DFT results

| Crystal | Space group | measured | Functional | Remark | Enthalpy of formation [eV per atom] |
|---|---|---|---|---|---|
| SrLuSb | I4/mmm | - | DFT-LDA | doubtful: it includes the strain energy of another functional's geometry | -0.81 |
| Ca3Hf2ZrO9 | Cmmm | - | rVV10 | doubtful: it includes the strain energy of another functional's geometry | -3.43 |
| ZrHfNiSi3 | Amm2 | - | r2SCAN meta-GGA | - | -0.49 |
| silver indium diselenide | P3m1 | AgInSe2 (I-42d): formation enthalpy = -241.8 kJ/mol, or -0.6265 eV/atom | PBEsol+D3 | doubtful: it includes the strain energy of another functional's geometry | -0.28 |
| Y2HfZrN2O4 | C2 | - | rev-vdW-DF2 | doubtful: it includes the strain energy of another functional's geometry | -3.01 |
| CsLi₂Bi | Pmmn | - | WC | - | -0.58 |
| BaSrNi₂O₆ | Fm3̄m | - | LAK | doubtful: it includes the strain energy of another functional's geometry | -1.79 |
| TiPtPdZn | I4̄m2 | - | optB88-vdW | - | -0.74 |
| TaTi₂Al₄ | I4/mmm | - | HSE06 hybrid DFT | doubtful: it includes the strain energy of another functional's geometry | -0.32 |
| Y₂ZnNi₃ | R3̄m | - | r2SCAN meta-GGA | - | -0.36 |
| HfAgCu | I4mm | - | AM05 | - | -0.06 |
| YCd₂PO₆ | R3̄ | - | SevenNet-l3i5+D3(BJ) (machine-learned potential) | - | -1.99 |